First-principles data

A neutral Hg(i) center in Hg8STe7 (No. 42) (calculated in a cell of 32 atoms) was studied in r2SCAN, where its largest displacement of a host atom equals 0.839 angstrom.
Within r2SCAN, a neutral H interstitial in RbK3Cu2As2 (Pm) (32-atom cell) is found to have a largest displacement of a host atom of 0.226 angstrom.
Within r2SCAN, a neutral Cu(i) center in CaCu2F8Sr (No. 82) (calculated in a cell of 24 atoms) is found to have a largest displacement of a host atom of 1.091 angstrom.
Within r2SCAN, a neutral H interstitial in Pd12In3Sb (P4/mmm) (32-atom cell) is found to have a largest displacement of a host atom of 0.060 angstrom.
Within r2SCAN, a neutral H(i) center in GaPd2Sr (No. 194) (calculated in a cell of 32 atoms) is found to have a largest displacement of a host atom of 0.210 angstrom.
Within rVV10, a neutral Mn(i) center in I4Mn (No. 2) (calculated in a cell of 30 atoms) is found to have a largest displacement of a host atom of 0.188 angstrom.
Within r2SCAN, a neutral As(i) center in Al2As5Ga5Sb2 (No. 1) (calculated in a cell of 28 atoms) is found to have a largest displacement of a host atom of 1.230 angstrom.
Within PBEsol, a neutral Hg interstitial in CdHg6Te7 (P1) (28-atom cell) is found to have a largest displacement of a host atom of 0.206 angstrom.
Within r2SCAN, a neutral Y interstitial in Mg3Y3PdAuCu (P3) (27-atom cell) (remark: doubtful: a label or description may not fit the structure that was computed) is found to have a largest displacement of a host atom of 3.296 angstrom.
A neutral H(i) center in MgN4Ta2 (No. 63) (calculated in a cell of 42 atoms) was studied in r2SCAN, where its largest displacement of a host atom equals 0.355 angstrom.
A neutral O(i) center in Al5CuTi (No. 160) (calculated in a cell of 28 atoms) was studied in r2SCAN, where its largest displacement of a host atom equals 0.071 angstrom.
A neutral H(i) center in Ga2MnO8W (No. 65) (calculated in a cell of 24 atoms) was studied in r2SCAN, where its largest displacement of a host atom equals 0.260 angstrom.
A neutral N interstitial in Ru3CoNiAl5 (P4mm) (40-atom cell) was studied in r2SCAN, where its largest displacement of a host atom equals 0.282 angstrom.
Within r2SCAN, a neutral O(i) center in BaO12Sc2Se4 (No. 2) (calculated in a cell of 38 atoms) is found to have a largest displacement of a host atom of 0.443 angstrom.
Within r2SCAN, a neutral Li(i) center in K2Li2O4Pb (No. 12) (calculated in a cell of 27 atoms) is found to have a largest displacement of a host atom of 0.249 angstrom.
A neutral Ge(i) center in Ge3La2MgNi4 (No. 115) (calculated in a cell of 30 atoms) was studied in r2SCAN (remark: doubtful: a label or description may not fit the structure that was computed), where its largest displacement of a host atom equals 2.306 angstrom.
Within r2SCAN, a neutral Sc(i) center in BiSc2Sn3 (No. 141) (calculated in a cell of 24 atoms) is found to have a largest displacement of a host atom of 1.023 angstrom.
A neutral Sr interstitial in SrRu2IrGa4 (R-3m) (32-atom cell) was studied in r2SCAN, where its largest displacement of a host atom equals 0.404 angstrom.
Within r2SCAN, a neutral Cs(i) center in BiCl6CsPb (No. 149) (calculated in a cell of 27 atoms) is found to have a largest displacement of a host atom of 0.607 angstrom.
Within r2SCAN, a neutral O(i) center in C4Hf5N (No. 12) (calculated in a cell of 30 atoms) is found to have a largest displacement of a host atom of 0.208 angstrom.
Within r2SCAN, a neutral N(i) center in AgSiSr (No. 119) (calculated in a cell of 30 atoms) is found to have a largest displacement of a host atom of 0.490 angstrom.
A neutral V(O) center (5-fold site) in BiC2O3 (No. 12) (calculated in a cell of 36 atoms) was studied in r2SCAN+D3(BJ), where its largest displacement of a host atom equals 0.242 angstrom.
A neutral V(O) center (3-fold site) in CaO3Ti (No. 74) (calculated in a cell of 40 atoms) was studied in r2SCAN, where its largest displacement of a host atom equals 0.125 angstrom.
A neutral C(i) center in Ga3PdSc4 (No. 25) (calculated in a cell of 32 atoms) was studied in r2SCAN, where its largest displacement of a host atom equals 0.139 angstrom.